compound, system, theory, remark, Ca 2p core-level binding energy shift relative to substitutional Ca on the Ga site in charge state -1 [eV]
GaN, "gallium self-interstitial neighboring calcium incorporated on the gallium sublattice (Ga_i–Ca_Ga), charge +2, atom: Ca with 6 N at 2.09 to 2.65 Å and 5 Ga at 2.48 to 2.63 Å, part of the defect", PBEsol ΔSCF on r2SCAN geometries, "such values missed their lab check, which had only other elements", 1.20